Calculated properties

Compound	Space group	System	Theory	Remark	Result
La3BiO	R-3m	-	HSE03	-	density of states within about 0.4 eV of the Fermi level 0.926 states/eV per atom
V5Se2S2	C2/m	-	r2SCAN+rVV10	-	density of states within about 0.4 eV of the Fermi level 0.645 states/eV per atom
6R-TaSe2	R3m	Mg substituting for Ta (site 1 of 2), 1 in 8	rVV10	doubtful: the cells may differ in a second way, such as a distortion that only some of them made, so their differences needn't come from the stated change	density of states within about 0.4 eV of the Fermi level 0.483 states/eV per atom
MgLaSn2	I-42m	Zn-for-Mg substitution (Zn_Mg), 1 out of 8	BLYP	-	density of states within about 0.4 eV of the Fermi level 0.339 states/eV per atom
MgPd2Ag	P4/mmm	Li-for-Pd substitution (Li_Pd), 1 out of 16	BEEF-vdW	doubtful: the average over energy may be far from the value at the Fermi level itself, and can even change the other way	density of states within about 0.4 eV of the Fermi level 0.291 states/eV per atom
ZrGaAl2	P4/mmm	Sc-for-Zr substitution (Sc_Zr), 1 out of 8	rSCAN	-	density of states within about 0.4 eV of the Fermi level 0.401 states/eV per atom
LaZrTe3	C2/m	W substituting for Zr, 1 in 6	DFT (PBEsol)	-	density of states within about 0.4 eV of the Fermi level 0.413 states/eV per atom
MnFe3Ni8	Fmmm	-	hybrid DFT (HSE06)	-	density of states within about 0.4 eV of the Fermi level 0.328 states/eV per atom; spin polarisation near the Fermi level -33.94 %; largest spin moment on one atom 3.943 μB
GaSiTe4	I-4	Br-for-Te substitution (Br_Te), 1 out of 20	hybrid DFT (HSE06)	-	density of states within about 0.4 eV of the Fermi level 0.525 states/eV per atom
CsCl-type VRu	-	Ca-for-vanadium substitution (Ca_V), Ca doping level: 12.5%	DFT (PBEsol)	-	density of states within about 0.4 eV of the Fermi level 1.250 states/eV per atom; spin polarisation near the Fermi level 18.48 %; net spin moment of the cell 2.47 μB; largest spin moment on one atom 0.493 μB
La8SnBi3Te4	R-3m	neutral La vacancy defect (Vac_La) (next to 3 Bi and 3 Te), 32 atoms per supercell	r2SCAN+rVV10	-	density of states within about 0.4 eV of the Fermi level 0.291 states/eV per atom
ScGe3	P63/mmc	-	LAK	-	density of states within about 0.4 eV of the Fermi level 0.444 states/eV per atom
vanadium disilicide (VSi2)	I4/mmm	Sn-for-Si substitution (Sn_Si), 1 out of 18	DFT (PBEsol)	-	density of states within about 0.4 eV of the Fermi level 0.440 states/eV per atom
Ni3Ti-type TiPt3	-	Mg-for-Ti substitution (Mg_Ti) (site 2 of 2), 1 out of 12	optB88-vdW	-	density of states within about 0.4 eV of the Fermi level 0.512 states/eV per atom
La2Rh4AgAs3	P-4m2	neutral Ag on the La site (Ag_La), 30 atoms per supercell	hybrid DFT (HSE06)	-	density of states within about 0.4 eV of the Fermi level 0.366 states/eV per atom
1T-TiTe2	P-3m1	-	rev-vdW-DF2	-	density of states within about 0.4 eV of the Fermi level 0.551 states/eV per atom